DFT results

| crystal | symmetry | system | experiment | functional | remark | result |
|---|---|---|---|---|---|---|
| Na3BiFe2O6 | C2/m, No. 12 | - | - | r²SCAN | - | magnetic moment per atom 0.0 μB per atom |
| ordered PbGe0.5Si0.5O4 | Cmm2, No. 35 | - | - | r²SCAN | - | θD from the mean sound velocity 490.3 K |
| ilmenite-type manganese metastannate | - | - | - | MS2 | - | magnetic moment per atom 0.0 μB per atom |
| TaSnSe4 | P-3m1 | - | - | PBE+D3(BJ) | - | atomic volume 23 Å^3/atom |
| B4 magnesium selenide | - | +5.4% shear deformation between [0001] and [11-20] | - | GLLB-SC | - | electron effective mass 0.24 m_e |
| Y2ScAlO6 | P4/mmm | - | - | GGA-PBE | - | heat of formation -3.1 eV atom⁻¹ |
| Sr2OCl2 | Cmmm, No. 65 | - | - | GGA-PBE | doubtful | hole conductivity effective mass (directional harmonic mean) 2.202 m_e |
| NaCl-type tin monoarsenide | - | - | - | GGA-PBEsol | - | single-crystal elastic constant C44 23.34 GPa |
| defect chalcopyrite ZnGa2S4 | I-4 | - | - | r²SCAN+D3(BJ) | - | calculated energy gap 3.0 eV |
| La2CoVS6 | P4/mmm | - | - | MACE-MPA-0 (machine-learned potential) | - | atomic volume 19 Å^3/atom |
| ordered Sc0.5Al0.5N | P4/mmm, No. 123 | - | - | MS2 | doubtful: it includes the strain energy of another functional's geometry | heat of formation -1.5 eV atom⁻¹ |
| tantalum mononitride | P-6m2, No. 187 | using the WN cell parameters | unstrained TaN (hcp): Young's modulus 575.6 GPa | GGA-PBEsol | - | average DOS within approximately ±0.2 eV of the Fermi level 0.032 states/eV per atom; modulus of rigidity (Hill average) 296.1 GPa; E_VRH 729.7 GPa; single-crystal elastic constant C11 822.7 GPa; single-crystal elastic constant C12 292.9 GPa; single-crystal elastic constant C13 224.8 GPa |